Calculated properties

Crystal  System  Functional  Remark  Result
gaseous WO(OH)  name: hydroxooxotungsten  binary-encounter-Bethe (BEB) theory on G0W0 levels//ωB97X-D3(BJ)  not checked against measurements  total electron-impact ionization cross section at 10 eV 0.246 Å²; total electron-impact ionization cross section at 12 eV 0.719 Å²; total electron-impact ionization cross section at 15 eV 1.95 Å²; total electron-impact ionization cross section at 20 eV 3.94 Å²; total electron-impact ionization cross section at 30 eV 6.49 Å²; total electron-impact ionization cross section at 50 eV 8.57 Å²
gaseous Ta(OEt)5  name: pentaethoxotantalum  binary-encounter-Bethe (BEB) theory on Hartree-Fock orbitals with an ωB97M-V threshold  not checked against measurements  total electron-impact ionization cross section at 10 eV 0.149 Å²; total electron-impact ionization cross section at 12 eV 0.835 Å²; total electron-impact ionization cross section at 15 eV 3.39 Å²
gaseous GeMe2I2  name: diiododimethylgermane  binary-encounter-Bethe (BEB) theory on G0W0 levels//ωB97X-D3(BJ)  not checked against measurements  total electron-impact ionization cross section at 10 eV 0.268 Å²; total electron-impact ionization cross section at 12 eV 2.16 Å²; total electron-impact ionization cross section at 15 eV 5.55 Å²; total electron-impact ionization cross section at 20 eV 10.8 Å²; total electron-impact ionization cross section at 30 eV 17.1 Å²; total electron-impact ionization cross section at 50 eV 20.9 Å²
gaseous TiCl2(NMe2)2  name: dichlorobis(dimethylamido)titanium  binary-encounter-Bethe (BEB) theory on G0W0 levels//ωB97X-D3(BJ)  not checked against measurements  total electron-impact ionization cross section at 10 eV 0.218 Å²; total electron-impact ionization cross section at 12 eV 1.12 Å²; total electron-impact ionization cross section at 15 eV 4.29 Å²; total electron-impact ionization cross section at 20 eV 10.5 Å²; total electron-impact ionization cross section at 30 eV 19.3 Å²; total electron-impact ionization cross section at 50 eV 26.3 Å²
gaseous ScCp2H  name: bis(cyclopentadienyl)hydridoscandium  binary-encounter-Bethe (BEB) theory on G0W0 levels//ωB97X-D3(BJ)  not checked against measurements  total electron-impact ionization cross section at 10 eV 1.01 Å²; total electron-impact ionization cross section at 12 eV 2.84 Å²; total electron-impact ionization cross section at 15 eV 6.15 Å²; total electron-impact ionization cross section at 20 eV 12.2 Å²; total electron-impact ionization cross section at 30 eV 20.8 Å²; total electron-impact ionization cross section at 50 eV 27.4 Å²
gaseous In(CF3)2  name: bis(trifluoromethyl)indium  binary-encounter-Bethe (BEB) theory on G0W0 levels//ωB97X-D3(BJ)  not checked against measurements  total electron-impact ionization cross section at 10 eV 0.0871 Å²; total electron-impact ionization cross section at 12 eV 0.338 Å²; total electron-impact ionization cross section at 15 eV 0.828 Å²; total electron-impact ionization cross section at 20 eV 2.59 Å²; total electron-impact ionization cross section at 30 eV 6.66 Å²; total electron-impact ionization cross section at 50 eV 11.4 Å²
gaseous Sn(nBu)Cl2  name: butyldichlorotin  binary-encounter-Bethe (BEB) theory on G0W0 levels//ωB97X-D3(BJ)  not checked against measurements  total electron-impact ionization cross section at 10 eV 0.158 Å²; total electron-impact ionization cross section at 12 eV 0.720 Å²; total electron-impact ionization cross section at 15 eV 3.69 Å²; total electron-impact ionization cross section at 20 eV 9.22 Å²; total electron-impact ionization cross section at 30 eV 16.7 Å²; total electron-impact ionization cross section at 50 eV 22.1 Å²
gaseous ZnH(tBu)  name: (tert-butyl)hydridozinc  binary-encounter-Bethe (BEB) theory on G0W0 levels//ωB97X-D3(BJ)  not checked against measurements  total electron-impact ionization cross section at 10 eV 0.214 Å²; total electron-impact ionization cross section at 12 eV 0.666 Å²; total electron-impact ionization cross section at 15 eV 2.25 Å²; total electron-impact ionization cross section at 20 eV 5.66 Å²; total electron-impact ionization cross section at 30 eV 10.5 Å²; total electron-impact ionization cross section at 50 eV 14.4 Å²
gaseous ZnCl2(PMe3)  name: dichloro(trimethylphosphine)zinc  binary-encounter-Bethe (BEB) theory on G0W0 levels//ωB97X-D3(BJ)  not checked against measurements  total electron-impact ionization cross section at 10 eV 0.0325 Å²; total electron-impact ionization cross section at 12 eV 0.975 Å²; total electron-impact ionization cross section at 15 eV 3.48 Å²; total electron-impact ionization cross section at 20 eV 8.46 Å²; total electron-impact ionization cross section at 30 eV 15.7 Å²; total electron-impact ionization cross section at 50 eV 21.4 Å²
gaseous IrI(CO)2  name: dicarbonyliodoiridium  binary-encounter-Bethe (BEB) theory on G0W0 levels//ωB97X-D3(BJ)  not checked against measurements  total electron-impact ionization cross section at 10 eV 0.215 Å²; total electron-impact ionization cross section at 12 eV 1.55 Å²; total electron-impact ionization cross section at 15 eV 3.89 Å²; total electron-impact ionization cross section at 20 eV 7.38 Å²; total electron-impact ionization cross section at 30 eV 12.5 Å²; total electron-impact ionization cross section at 50 eV 16.4 Å²
gaseous SMe  name: methanethiyl radical  binary-encounter-Bethe (BEB) theory on G0W0 levels//ωB97X-D3(BJ)  not checked against measurements  total electron-impact ionization cross section at 10 eV 0.0896 Å²; total electron-impact ionization cross section at 12 eV 0.551 Å²; total electron-impact ionization cross section at 15 eV 1.40 Å²; total electron-impact ionization cross section at 20 eV 3.06 Å²; total electron-impact ionization cross section at 30 eV 5.33 Å²; total electron-impact ionization cross section at 50 eV 6.94 Å²
gaseous AsH2(SiH3)  name: (silyl)arsine  binary-encounter-Bethe (BEB) theory on G0W0 levels//ωB97X-D3(BJ)  not checked against measurements  total electron-impact ionization cross section at 10 eV 0.0384 Å²; total electron-impact ionization cross section at 12 eV 0.550 Å²; total electron-impact ionization cross section at 15 eV 2.16 Å²; total electron-impact ionization cross section at 20 eV 4.78 Å²; total electron-impact ionization cross section at 30 eV 8.04 Å²; total electron-impact ionization cross section at 50 eV 9.81 Å²
gaseous HfI4  name: hafnium tetraiodide  binary-encounter-Bethe (BEB) theory on G0W0 levels//ωB97X-D3(BJ)  not checked against measurements  total electron-impact ionization cross section at 10 eV 0.128 Å²; total electron-impact ionization cross section at 12 eV 2.71 Å²; total electron-impact ionization cross section at 15 eV 8.30 Å²; total electron-impact ionization cross section at 20 eV 15.1 Å²; total electron-impact ionization cross section at 30 eV 22.6 Å²; total electron-impact ionization cross section at 50 eV 26.2 Å²
gaseous Ru(CO)4  name: tetracarbonylruthenium  binary-encounter-Bethe (BEB) theory on G0W0 levels//ωB97X-D3(BJ)  not checked against measurements  total electron-impact ionization cross section at 10 eV 0.602 Å²; total electron-impact ionization cross section at 12 eV 1.54 Å²; total electron-impact ionization cross section at 15 eV 2.82 Å²; total electron-impact ionization cross section at 20 eV 5.99 Å²; total electron-impact ionization cross section at 30 eV 11.5 Å²; total electron-impact ionization cross section at 50 eV 16.4 Å²
gaseous CoBr(CO)  name: bromo(carbonyl)cobalt  binary-encounter-Bethe (BEB) theory on G0W0 levels//ωB97X-D3(BJ)  not checked against measurements  total electron-impact ionization cross section at 10 eV 0.148 Å²; total electron-impact ionization cross section at 12 eV 0.878 Å²; total electron-impact ionization cross section at 15 eV 2.21 Å²; total electron-impact ionization cross section at 20 eV 4.17 Å²; total electron-impact ionization cross section at 30 eV 7.19 Å²; total electron-impact ionization cross section at 50 eV 9.86 Å²
gaseous Mg(EtCp)(NH2)  name: amido(ethylcyclopentadienyl)magnesium  binary-encounter-Bethe (BEB) theory on Hartree-Fock orbitals with an ωB97M-V threshold  not checked against measurements  total electron-impact ionization cross section at 10 eV 0.746 Å²; total electron-impact ionization cross section at 12 eV 1.87 Å²; total electron-impact ionization cross section at 15 eV 3.80 Å²; total electron-impact ionization cross section at 20 eV 8.21 Å²; total electron-impact ionization cross section at 30 eV 14.7 Å²; total electron-impact ionization cross section at 50 eV 20.0 Å²
gaseous YCp2(SH)  name: bis(cyclopentadienyl)(sulfanyl)yttrium  binary-encounter-Bethe (BEB) theory on Hartree-Fock orbitals with an ωB97M-V threshold  not checked against measurements  total electron-impact ionization cross section at 10 eV 0.964 Å²; total electron-impact ionization cross section at 12 eV 3.26 Å²; total electron-impact ionization cross section at 15 eV 6.46 Å²; total electron-impact ionization cross section at 20 eV 12.6 Å²; total electron-impact ionization cross section at 30 eV 21.3 Å²; total electron-impact ionization cross section at 50 eV 28.3 Å²
gaseous La(SiH3)3  name: tris(silyl)lanthanum  binary-encounter-Bethe (BEB) theory on G0W0 levels//ωB97X-D3(BJ)  not checked against measurements  total electron-impact ionization cross section at 10 eV 1.32 Å²; total electron-impact ionization cross section at 12 eV 3.17 Å²; total electron-impact ionization cross section at 15 eV 7.32 Å²; total electron-impact ionization cross section at 20 eV 12.9 Å²; total electron-impact ionization cross section at 30 eV 19.1 Å²; total electron-impact ionization cross section at 50 eV 22.3 Å²
gaseous GaMe3(OH2)  name: aquatrimethylgallium  binary-encounter-Bethe (BEB) theory on G0W0 levels//ωB97X-D3(BJ)  not checked against measurements  total electron-impact ionization cross section at 10 eV 0.184 Å²; total electron-impact ionization cross section at 12 eV 0.763 Å²; total electron-impact ionization cross section at 15 eV 2.41 Å²; total electron-impact ionization cross section at 20 eV 5.97 Å²; total electron-impact ionization cross section at 30 eV 11.0 Å²; total electron-impact ionization cross section at 50 eV 15.1 Å²
gaseous Pd(PF3)3  name: tris(trifluorophosphine)palladium  binary-encounter-Bethe (BEB) theory on G0W0 levels//ωB97X-D3(BJ)  not checked against measurements  total electron-impact ionization cross section at 10 eV 0.0855 Å²; total electron-impact ionization cross section at 12 eV 0.784 Å²; total electron-impact ionization cross section at 15 eV 2.05 Å²; total electron-impact ionization cross section at 20 eV 5.23 Å²; total electron-impact ionization cross section at 30 eV 12.3 Å²; total electron-impact ionization cross section at 50 eV 19.6 Å²